Within rVV10, Ga2Se2Te [R-3m] (+0.5% biaxial strain in the (0001) plane) (remark: without LO-TO splitting) is found to have a highest optical phonon frequency at Γ of 211 cm-1.
PbSe [P63mc] was studied in rVV10 (remark: without LO-TO splitting), where its highest optical phonon frequency at Γ equals 170 cm-1.
Li₃UO₄ [I4/mmm] (uniaxial strain ∥ [100]: +3%, transverse dimensions constant) was studied in r2SCAN (remark: doubtful; without LO-TO splitting), where its highest optical phonon frequency at Γ equals 607 cm-1.
Within r2SCAN, BaTiN2 [I-42d] (remark: without LO-TO splitting) is found to have a highest optical phonon frequency at Γ of 855 cm-1.
alpha-B [R-3m] was studied in PBEsol (remark: without LO-TO splitting), where its highest optical phonon frequency at Γ equals 1183 cm-1.
F [Fmmm] (at 3 GPa) was studied in HSE06+D3 (remark: without LO-TO splitting), where its highest optical phonon frequency at Γ equals 1107 cm-1.
Within PBEsol, CsOsF₆ [R-3m] (remark: without LO-TO splitting) is found to have a highest optical phonon frequency at Γ of 664 cm-1.
TiWSSe₃ [P3m1] was studied in GFN1-xTB (tight binding) (remark: doubtful: it relaxed to a cell whose proportions differ from the given one's by over 8%; without LO-TO splitting), where its highest optical phonon frequency at Γ equals 336 cm-1.
In3Ga2Al2P7 [I-4m2] (on the lattice of In3Ga2Al2As7) was studied in PBEsol (remark: without LO-TO splitting), where its highest optical phonon frequency at Γ equals 395 cm-1.
PbGe2Si2 [Imm2] (on the lattice of SnGe2Si2) was studied in PET-OMAD-S (machine-learned potential) (remark: without LO-TO splitting), where its highest optical phonon frequency at Γ equals 460 cm-1.
Cd3ZnSTe3 [R3m] (+1.5% biaxial strain in the (11-20) plane) was studied in HSE06 (remark: without LO-TO splitting), where its highest optical phonon frequency at Γ equals 262 cm-1.
Within LDA, Ag₂Pt₃Zn [P4/mmm] (remark: without LO-TO splitting) is found to have a highest optical phonon frequency at Γ of 242 cm-1.
Within PBEsol, MgInAlO4 [R3m] (+2% uniaxial strain along [0001]) (remark: without LO-TO splitting) is found to have a highest optical phonon frequency at Γ of 676 cm-1.
Within HSE06, LaNi₂Ga₂ [I4/mmm] (in the unit cell of LaAg₂Ga₂) (remark: without LO-TO splitting) is found to have a highest optical phonon frequency at Γ of 200 cm-1.
Within PBEsol, Mg₂CdZnTe₄ [Cm] (+1.5% [010] uniaxial strain) (remark: without LO-TO splitting) is found to have a highest optical phonon frequency at Γ of 261 cm-1.
Within PET-OMAD-S (machine-learned potential), RbBeP [P-6m2] (in the unit cell of RbBeAs) (remark: without LO-TO splitting) is found to have a highest optical phonon frequency at Γ of 497 cm-1.
Within r2SCAN, SnGe5C2 [Cmm2] (at 8 GPa) (remark: doubtful: the cell's symmetry or starting geometry may have kept it from a lower structure; without LO-TO splitting) is found to have a highest optical phonon frequency at Γ of 660 cm-1.
TiCoZn [Cmcm] was studied in r2SCAN (remark: without LO-TO splitting), where its highest optical phonon frequency at Γ equals 305 cm-1.
Within r2SCAN, Ir₂Si [P-62m] (remark: without LO-TO splitting) is found to have a highest optical phonon frequency at Γ of 449 cm-1.
Within r2SCAN, TaPt [P4/nmm] (+3% biaxial (100) strain at constant perpendicular cell length) (remark: without LO-TO splitting) is found to have a highest optical phonon frequency at Γ of 168 cm-1.
Sc₃Sb₂ [R-3m] was studied in MACE-MPA-0 (machine-learned potential) (remark: without LO-TO splitting), where its highest optical phonon frequency at Γ equals 221 cm-1.
Within MACE-MPA-0 (machine-learned potential), RbBiSeTe [R3m] (remark: without LO-TO splitting) is found to have a highest optical phonon frequency at Γ of 156 cm-1.
Zr4AuGe [I422] was studied in HSE06 (remark: without LO-TO splitting), where its highest optical phonon frequency at Γ equals 225 cm-1.
YPt₃P [P4mm] (-3% biaxial (001) strain at constant perpendicular cell length) was studied in PBEsol (remark: without LO-TO splitting), where its highest optical phonon frequency at Γ equals 494 cm-1.